* Mg₂NCl (magnesium nitride chloride) [R3̄m, #166]: HSE κph(300 K) along a from HSE06 Boltzmann transport calculations 11.21 W/(m·K), κ_lat along the b axis at 300 K from the phonon Boltzmann equation in HSE06 11.21 W/(m·K), HSE06 κph(300 K) along the crystallographic c axis from the Peierls–Boltzmann equation 4.42 W/(m·K), mean free path above which phonons carry half of the heat at 300 K (Boltzmann transport, HSE06) 7.8 nm, mean phonon thermal conductivity κph at 300 K for isotopically pure material (Boltzmann transport, HSE06) 9.28 W/(m·K), 4-phonon scattering normalised by total scattering for heat-transporting modes at 300 K (phonon Boltzmann equation, HSE06 hybrid DFT) 22.1 %
* half-Heusler titanium nickel tin [F4̄3m, #216], temperature: 300, grain: 1: Boltzmann equation in r2SCAN+rVV10 BTE-calculated mean phonon thermal conductivity κph at 300 K using the r²SCAN functional 18.59 W/(m·K), 300 K lattice thermal conductivity (LTC) in the lowest-κ direction from r2SCAN Boltzmann transport calculations 18.59 W/(m·K), κL,max/κL,min at 300 K (r2SCAN, BTE) 1.00, average frequency-normalised phonon linewidth at 300 K (Boltzmann transport, r2SCAN) 0.50 %, relative coherence contribution to the lattice thermal conductivity at 300 K (BTE, r2SCAN) 0.00 %, average lattice thermal conductivity at 300 K for a grain size of 1 nm (BTE, r2SCAN) 0.610 W/(m·K) [measured: thermal conductivity 8 W/(m K) (half-Heusler, polycrystal, 298 K, approximate, total, arc melted and annealed, steady state)]